First-principles data

Task: estimate the DFT-HSE06 result for the scandium–yttrium complex (ScZr–YZr) in monoclinic zirconium dioxide (charge -1, spin 1/2, about C1 symmetry, nucleus: O with 3 Zr at 2.06 to 2.18 Å, 2.68 Å from the atom with the most spin) (remark: this charge is never the stable one).
Answer: ¹⁷O principal hyperfine coupling constant (smallest in magnitude) -0.12 MHz, oxygen-17 hyperfine interaction tensor eigenvalue with the middle absolute value -0.29 MHz, largest-magnitude principal value of the ¹⁷O hyperfine tensor -28.0 MHz and core contribution to the ¹⁷O Fermi contact term 7.78 MHz